Compound; Space group; Case; Theory; Surface energy γ [J m⁻²]
TiZr3Sr4O12; P2_1, monoclinic; (110) surface plane; r²SCAN; 1.30